## LuAgTe2 (P-421m), (100) surface, 10.3 Å film
PBEsol results
E_vac − E_CBM: 4.67 eV

## Sr2Rh2Ga3 (C2/m), Ir substituting for Rh, 1 in 8
r2SCAN results
remark: doubtful: the cells may differ in a second way, such as a distortion that only some of them made, so their differences needn't come from the stated change
ΔE_sub: 0.11 eV

## Ni-Cu compound NiCu3 (I4/mmm, #139), (100) surface plane, 7.1 Å film
r2SCAN+rVV10 results
vacuum work function: 4.73 eV

## BaAu2SiSe4 (I222, #23)
r2SCAN+rVV10 results
remark: doubtful: it includes the strain energy of another functional's geometry
E_form: -0.84 eV/atom

## Nb-Ir-Zn compound NbIrZn (P-62m, #189)
HSE06 results
DOS within ~0.4 eV of EF: 0.574 states/eV per atom

## Ti-Ru compound Ti5Ru (P63/mmc, #194), (10-10) surface plane, 9.4 Å film
PET-OMat-S (machine-learned potential) results
surface energy γ: 1.58 J m-2

## Ba3SrN2FBr (Pm, #6)
HSE06 results
density ρ: 5.224 g cm⁻³
average nearest-neighbor distance: 2.782 Å
lattice parameter along the a axis: 6.945 Å
b: 3.997 Å
c-axis length: 14.53 Å
conventional unit cell angle β: 99.12 degrees

## zirconium titanium tungsten carbide (ZrTi2WC4) (C2/m, #12)
PBEsol results
calculated band gap: 0.00 eV